Computed values

When cubic CaHfIrAl (space group F-43m, no. 216) is calculated with r²SCAN, the hole eff. mass (directional harmonic avg.) is 0.641 m_e.

We ran N12 on tetragonal Cu2CdTiS4 (space group I-42m, no. 121) (remark: doubtful) and found that its hole eff. mass (directional harmonic avg.) is 1.144 m_e.

We ran GGA-PBEsol on Rb2BaThTe4 (space group P2/m) and found that its hole eff. mass (directional harmonic avg.) is 0.536 m_e, its modulus of rigidity (Hill average) is 13.17 GPa, its E_VRH is 33.38 GPa, its polycrystalline Poisson's ratio ν (Hill average) is 0.267 and its polycrystalline longitudinal elastic wave velocity vl is 2.804 km/s.

When triclinic Na2InAlSeS3 (space group P1, no. 1) is calculated with GGA-PBEsol, the hole eff. mass (directional harmonic avg.) is 0.689 m_e, the modulus of rigidity (Hill average) is 9.99 GPa, the E_VRH is 26.98 GPa, the polycrystalline Poisson's ratio ν (Hill average) is 0.350 and the polycrystalline longitudinal elastic wave velocity vl is 3.791 km/s.